compound	symmetry	system	theory	result
Al4TeSe2S	P3m1, no. 156	-	PBE+D3(BJ)	cell length a 3.773 Å; lattice parameter c 16.28 Å
HfZrO4	Pc	-	PBEsol	cell length a 5.056 Å; cell length b 5.034 Å; lattice parameter c 5.242 Å
H4AsF	P6_3mc, no. 186	substitutional Se impurity at the F site (Se_F), site fraction 1/6	PBE	cell length a 6.436 Å; lattice parameter c 9.950 Å; mean separation between the doped site and its nearest neighbour (NN) 1.495 Å; volume change per atom 8.158 %
ScGa2AlO6	R3, no. 146	substitutional Sn impurity at the Al site (Sn_Al), site fraction 1/4	PBEsol	cell length a 5.080 Å; lattice parameter c 13.75 Å; average distance from the dopant site to its 6 nearest neighbors 2.130 Å; volume change per atom 4.279 %
Sc3InN4	P2/c, no. 13	-	r2SCAN	cell length a 5.561 Å; cell length b 6.438 Å; lattice parameter c 5.581 Å; crystal density 5.389 g/cm3; ⟨d_NN⟩ 2.232 Å; β angle of the conventional unit cell 109.5 deg
Ta5NbN6	P-62m	-	r2SCAN	cell length a 5.211 Å; lattice parameter c 5.822 Å
Tl3Pb	P6_3/mmc, no. 194	-	LDA	cell length a 6.741 Å; lattice parameter c 5.582 Å; crystal density 12.40 g/cm3; ⟨d_NN⟩ 3.359 Å; shortest interatomic distance 3.356 Å
Sc3Ta3Cd2	P-4m2, no. 115	-	PBE	cell length a 4.362 Å; lattice parameter c 8.495 Å